Simulation summary

Formula & Space group & Case & Functional & Remark & Result \\
\hline
IGZO (InGaZnO$_{4}$) & P2/m & In vacancy (V$_{In}$), Ga and Zn ordered in rows, charge 0, spin 1/2, on the In site with 6 O at a mean 2.19 Å, about C1 symmetry, nucleus: Zn with 5 O at 1.92 to 2.22 Å, 2.99 Å from the atom with the most spin & HSE06 hybrid DFT & the state is in doubt; the isotropic part lacks core polarization & ⁶⁷Zn principal hyperfine coupling constant (smallest in magnitude) -3.86 MHz; ⁶⁷Zn principal hyperfine coupling constant (intermediate in magnitude) -4.89 MHz; zinc-67 hyperfine interaction along the principal axis of strongest coupling -5.74 MHz \\
vapor-phase conversion of WCl$_{6}$ and AlH(CH$_{3}$)$_{2}$ into WHCl$_{5}$ and Al(CH$_{3}$)$_{2}$Cl by exchange of ligands & - & - & ωB97X-D3(BJ) & - & W-H distance (new bond, first product) 1.65 Å; BO_Mayer(W–H) of the new bond in product 1 0.87; first product's Hirshfeld charge on tungsten 0.53 e; new Al–Cl bond length in the second product 2.11 Å; Mayer bond order of the new Al-Cl bond in the second product 1.14; Hirshfeld charge of the aluminum atom in the second product 0.58 e \\
antipolar orthorhombic (Pbca) ZrO2 with In on 12.5% of the cation sites and Nb on 12.5% of the cation sites & - & stress-free, one quasi-random Zr24In4Nb4O64 cell & HSE06 on r2SCAN+rVV10 geometries & not checked against measurements & ΔE relative to the polar Pca2_1 phase -2.2 meV per formula unit \\
CH$_{3}$CH(CH)NC(CH$_{3}$)NCH(CH$_{3}$)CH$_{3}$* + O* → CH$_{3}$CH(CH)NC(CH$_{3}$)NCH(CH$_{2}$)CH$_{3}$* + OH* step on the (0001) surface of Co & - & - & RPBE//rev-vdW-DF2 & not checked against measurements & reaction energy relative to isolated adsorbed species, without coadsorbate interactions 0.63 eV \\
second transition state in the aqueous cleavage of the Ge-O bond of Ge(OH)3-OGe(OH)3 (a cluster model of GeO2) by two HF & - & 3 further explicit waters, etchant at 1 mol/L, its parts already together, associative path; at this point: H transfer & B3LYP-D4/C-PCM & - & internuclear distance of the scissile Ge–O bond to the leaving group 1.949 Å; imaginary frequency (absolute value) 457 cm⁻¹ \\
TiSi2 & Fddd & Al migration by the vacancy mechanism, on Si's site, paired with a vacancy of Si, axes a < b < c & optB86b-vdW on r2SCAN geometries & the same calculation in r2SCAN missed its lab check & activation energy of diffusion at a fixed vacancy concentration 0.64 eV \\
monoclinic hafnium oxide & P2$_{1}$/c & Mg-vacancy pair (Mg$_{Hf}$–V$_{O}$), charge 0, on the O site with 3 Hf at 2.04 to 2.14 Å, atom: Mg with 6 O at 2.05 to 2.28 Å, part of the defect & HSE06 ΔSCF on r2SCAN geometries & such values missed their lab check, which had only other elements; the frozen core may make Mg's shifts 10 to 20% too large & Mg 2p binding energy minus that of magnesium substituting for hafnium in charge state -2 0.66 eV \\
the gas-phase dissociation ZnEtF → ZnEt + F & - & - & r2SCAN-D4//ωB97X-D3(BJ) & not checked against measurements & BDE at 0 K 5.44 eV \\
W(NtBu)2(NMe2)2 adsorbed on α-quartz SiO2(0001) with 9.7 geminal silanols per nm² & - & molecular adsorbate, areal density 0.70 nm⁻² & RPBE-D3//r2SCAN+rVV10 & the same calculation in r2SCAN+rVV10 missed its lab check; at best metastable, as a reacted form is lower in r2SCAN+rVV10 & adsorption energy, negative when adsorption is favourable -0.78 eV \\
adsorbed layer of I atoms on Pt(111) & - & A = 1.29 nm² & rev-vdW-DF2 & - & integral formation energy per adsorbate at 5.4 nm⁻², referred to gaseous I2 -1.52 eV; integral formation energy per adsorbate at 6.2 nm⁻², referred to gaseous I2 -1.42 eV; integral formation energy per adsorbate at 7.0 nm⁻², referred to gaseous I2 -1.36 eV \\
periodic (001) heterostructure of alternating SrTiO$_{3}$ and LaAlO$_{3}$ perovskite layers & - & 3 + 1 cation planes per period, cell relaxed to zero stress, P4bm & r2SCAN+rVV10 & not checked against measurements & computed electronic band gap 2.29 eV \\
iridium (Ir) & Fm$\bar{3}$m & Ir-site Ta impurity at the edge dislocation (b = 1/2⟨110⟩), Burgers vector b = 1/2⟨110⟩, ξ = ⟨112⟩, glide on (111), linear defect density of 1 per 9.4 Å & r2SCAN on PBEsol geometries & this method missed its lab check in other metals & binding energy to the dislocation (positive = attractive) 0.69 eV \\
loss of one H atom from adsorbed CH$_{3}$C(C)CH$_{2}$ to the W(110) surface, leaving CH$_{3}$C(C)CH* and H* & - & - & optB88-vdW//rev-vdW-DF2 & the same calculation in rev-vdW-DF2 missed its lab check & activation energy from the adsorbed reactant 0.43 eV \\
SnS-type GeS monolayer & - & at -2% biaxial strain, in a form with the cell's two metals shifted opposite ways, on the polar form's lattice & r2SCAN+rVV10 & not checked against measurements; the gap closes away from the polar form, so it's sensitive to the k-mesh & E$_{tot}$ w.r.t. the polar form 253.23 meV per 4-atom cell \\
the transition state of the gas-phase ligand exchange Nb(CH3)3Cl2 + Si2H6 → NbH(CH3)3Cl + SiH3SiH2Cl & - & singlet path & ωB97X-D3(BJ) & - & imaginary frequency ν‡ (absolute value) 149 cm⁻¹; length of the additional Nb-Si bond between the two reactants 3.21 Å; Mayer bond index of the additional Nb–Si bond joining the two reactants 0.22; sum of Hirshfeld atomic charges Σq over the fragment from reactant 1 0.06 e \\
amorphous In-Ga-O with In:Ga = 1:1 & - & In atom (bonded to 5 O; 2.11 Å from the defect) at an O vacancy (charge +2; the missing O was bonded to 2 In and 1 Ga; nearest metals In at 2.1 Å, In at 2.7 Å, Ga at 3.0 Å, Ga at 3.1 Å and Ga at 3.2 Å) & r2SCAN meta-GGA & such values missed their lab check, which had only other elements; a learned potential made the glass; includes a lasting rearrangement of the glass & QCC C_Q for In-115 280 MHz; asymmetry parameter η of the electric field gradient tensor 0.84 \\
SiC/Mo(321) adsorption system & - & - & r2SCAN+rVV10//rev-vdW-DF2 & the same calculation in rev-vdW-DF2 missed its lab check & formation energy w.r.t. CH$_{4}$(g) + SiH$_{4}$(g) + H$_{2}$(g) -0.84 eV \\
the reaction CH3CH2CH2* → CH3CHCH2* + H* on Si-terminated NbSi2(10-12) & - & - & harmonic transition-state theory on rev-vdW-DF2 & this method missed its lab check on barriers & log₁₀ of the forward rate constant k$_{f}$ (s⁻¹) at 200 °C -0.4; log₁₀ of the forward rate constant k$_{f}$ (s⁻¹) at 300 °C 1.9; log₁₀ of the forward rate constant k$_{f}$ (s⁻¹) at 400 °C 3.6; log10(k$_{rev}$/s⁻¹) at 300 °C, per site at unit coverages 3.6 \\
reaction [Cu(H$_{2}$O)$_{6}$]²⁺ + C$_{2}$H$_{6}$O$_{2}$ ⇌ [Cu(C$_{2}$H$_{6}$O$_{2}$)(H$_{2}$O)$_{5}$]²⁺ + H$_{2}$O in aqueous solution & - & ligand, in any protonation state: ethylene glycol & ωB97M-V/SMD//B3LYP-D4 with 12 explicit outer waters & this method missed its lab check; the method's mean absolute error on like measurements is 1.8 log units; a species often fell apart among outer waters & log10 of the association constant at 25 °C -0.6; ΔG°_rxn(25 °C) 3.5 kJ/mol \\
second intermediate state on the reaction path for Ga–P bond rupture by HBr in water-solvated Ga(OH)$_{2}$(H$_{2}$O)-PH$_{2}$ (cluster model for GaP) & - & 3 further explicit waters, etchant at 1 mol/L, its parts already together, a path on which the metal first binds the new group; at this point: with the bond whole and a new group other than water on the metal & ωB97M-V/SMD//B3LYP-D4 & - & Ga-P Wiberg bond order (bond to the leaving group) 0.46; intrinsic atomic orbital partial charge on the central gallium atom 1.01 e; q$_{IAO}$(leaving P) 0.24 e; Wiberg bond index (WBI) for the new Ga-Br bond 0.82 \\
isolated neutral Zn–Pt diatomic system & - & vs. E$_{cm}$, classical scattering on the repulsive part of V(r), lowest state found & scalar-relativistic ωB97M-V & not checked against measurements & diffusion cross section at 100 eV 4.54 Å²; diffusion cross section at 300 eV 2.92 Å²; diffusion cross section at 1000 eV 1.66 Å²; diffusion cross section at 3000 eV 0.938 Å² \\
gas-phase oxidative addition Rh(C2H4)(acac) + Si2H6 → Rh(C2H4)(SiH3)2(acac) & - & acac: acetylacetonate & transition-state theory with Eckart tunneling on r2SCAN-D4//ωB97X-D3(BJ) & the same calculation in ωB97M-V missed its lab check on rates; in ωB97M-V at 300 °C it's limited by collisions, so only an upper bound; overstated, as the saddle lies below the reactants; may be far slower at low pressure & base-10 logarithm of the limiting high-pressure rate constant k$_{∞}$ in cm³ molecule⁻¹ s⁻¹ at 100 °C -9.5; base-10 logarithm of the limiting high-pressure rate constant k$_{∞}$ in cm³ molecule⁻¹ s⁻¹ at 200 °C -9.4; base-10 logarithm of the limiting high-pressure rate constant k$_{∞}$ in cm³ molecule⁻¹ s⁻¹ at 300 °C -9.4; base-10 logarithm of the limiting high-pressure rate constant k$_{∞}$ in cm³ molecule⁻¹ s⁻¹ at 400 °C -9.4 \\
gas-phase dissociation SnCl2(NEt2)⁻ → SnCl(NEt2)⁻ + Cl & - & - & ωB97M-V//ωB97X-D3(BJ) & not checked against measurements & fragmentation energy at 0 K 4.44 eV \\
a-Si$_{3}$N$_{4}$ with 4.3 NH$_{2}$/nm² and 4.3 NH/nm² & - & etch step (*N)3Si(NH2) + HF(g) + H2O(g) → (*N)2SiF(NH2) + *NH + H2O(g) (HF breaking the Si-N back bond, with H2O as the proton's relay), Si center with Si-N distances of 1.73, 1.73, 1.79 and 1.79 Å before reaction, 1.79 Å bond cleaved, 1.16 nm² simulation cell & r2SCAN+rVV10 & its edge-sharing tetrahedra may be unusually reactive; one patch of a glass that a learned potential made; one site of one small amorphous model; the surface is metastable, as it has a lower form & change in zero-point energy from isolated reactants to isolated products 0.15 eV \\
rhombohedral aluminum fluoride & - & N dopant on a F site (N$_{F}$) & DD-RSH-CAM & the carriers may be the host's own; a charge may not be stable; the host's gap may be too wide & (4+/3+) level relative to the valence band maximum 2.23 eV; (4+/3+) level's depth below the conduction band minimum 13.29 eV \\
substitutional Ge on the S site in freestanding 1T-HfS$_{2}$ monolayer & - & - & HSE06 hybrid DFT & a shallow level, mostly set by the cell's size; depends on the cell's size; a charge is only barely stable; such values missed their lab check & (2+/+) level relative to the valence band maximum 1.55 eV; (2+/+) level's depth below the conduction band minimum 0.63 eV; Fermi-level position of the +2/+1 charge-state transition, with the vacuum level as zero -5.50 eV \\
gaseous ethylamine (EtNH2) & - & C atom (bonded to 2 H, N and C), molecule in vacuo & PBEsol ΔSCF on r2SCAN+rVV10 geometries & - & C 1s XPS binding energy on the vacuum scale with single-line experimental calibration 291.56 eV; C 1s BE shift from C with 4 bonded H neighbors in CH$_{4}$ vapor 0.72 eV \\
gaseous MoH(CO)5 & - & name: pentacarbonylhydridomolybdenum & binary-encounter-Bethe (BEB) theory on Hartree-Fock orbitals with an ωB97M-V threshold & not checked against measurements; its ionization threshold is unsure; Hartree-Fock's electronic state may differ from DFT's & σ$_{max}$ (total electron-impact ionization) 17.6 Å²; electron energy at the ionization cross section maximum 91 eV \\
aqueous [Pd(OH)4(H2O)2] & - & octahedral, singlet & B3LYP-D4/C-PCM with no outer waters & - & shortest bond distance r(Pd–OH) 1.934 Å; maximum Pd–OH bond distance 1.994 Å; d(Pd–OH2) 2.121 Å \\
TiO$_{2}$ in the rutile structure with Ti partially replaced by In and Sb (4 and 4, respectively, in 8 formula units) & - & lowest arrangement found, stress-free, space group P-421m, the ideal rutile cell's axes a ≤ b, single domain at 0 K and fixed strain & DFT-LDA & the same calculation in r2SCAN+rVV10 missed its lab check; the gap is narrow, which makes responses unsure; undoped rutile TiO2 comes out much too soft & effective k value along b over ±1 MV/cm 14.3; ΔP$_{b}$ from 0 to 1 MV/cm (E ∥ b) 1.18 μC cm⁻²; energy-storage density W at E = 1 MV/cm (E ∥ b) 0.59 J/cm³ \\
aluminum nitride (AlN) & - & Si dopant on a N site (Si$_{N}$), charge-state-specific ground-state geometry & r2SCAN meta-GGA & not checked against measurements & lowest of the three principal elastic dipole components, charge +1, Fermi level pinned to the VBM (positive = lattice dilation) 17.0 eV; P$_{2}$ (principal elastic dipole components ordered P$_{1}$ ≤ P$_{2}$ ≤ P$_{3}$, positive = expansive), q = +1, E$_{F}$ = E$_{VBM}$ 22.6 eV; largest principal value of the elastic dipole tensor in charge state +1 with the Fermi level at the VBM (positive for lattice expansion) 25.7 eV \\
4H-silicon carbide & - & interstitial Ti atom (Ti$_{i}$), 4H polytype, charge +2, spin 1, about C3v symmetry, nucleus: C with 4 Si at 1.88 to 1.89 Å, 4.81 Å from the atom with the most spin, mean of 6 alike & HSE06 hybrid DFT & - & ¹³C isotropic hyperfine parameter a$_{iso}$ 2.45 MHz; ¹³C anisotropic hyperfine parameter b (A∥ = a + 2b) 0.27 MHz; Voronoi spin population of the atom 0.005 electrons; s-orbital spin population in the atom's PAW sphere 0.001 electrons; N$_{p}$↑ − N$_{p}$↓ in the atom's PAW sphere 0.002 electrons \\